First-principles data

Calculations on a neutral Sc monovacancy (8-fold site) in Mg5Sc3 in Cmmm (32-site supercell, μ_Mg at the Mg-rich limit) with LDA (remark: doubtful: it includes the strain energy of another functional's geometry) yield a formation energy of 1.0 eV.
With HSE, we obtain for MoReS8Sn2 in P1 a density of states within about 0.4 eV of the Fermi level of 0.193 states/eV per atom.
Calculations on Mg3GaSn4 in Pmmm with r2SCAN+SOC (remark: doubtful) yield a density of states within about 0.4 eV of the Fermi level of 0.364 states/eV per atom.
Calculations on BeCdSSe(11-20) in P3m1 (17.1 Å slab) with LDA yield an ionization potential of 5.3 eV.